Task: estimate the r²SCAN result for an In atom (neighbours O at 2.15, 2.16, 2.18, 2.23 and 2.45 Å; H at 1.82 Å; nearest metal Zn at 3.06 Å; 1.82 Å from the defect) at an O vacancy holding one H (charge -1; as H on metal; the missing O was bonded to 3 In; nearest metals In at 1.7 Å, In at 1.9 Å, In at 2.3 Å, Zn at 3.0 Å and In at 3.8 Å) in a-In-Zn-O (cation ratio In:Zn = 5:1) (remark: not checked against measurements; a learned potential made the glass; it may ionize in a larger cell; metals trap two of the electrons, and in HSE06 such forms are almost never as stable as charge +1; without the cell's charged background, about 0.2 eV higher per unit of positive charge; with the core hole its sign may differ).
Answer: initial-state contribution to the In 1s binding energy shift from the average over In atoms in the defect-free film -0.14 eV and initial-state ΔBE(In 1s) vs. the same atom without the defect -0.14 eV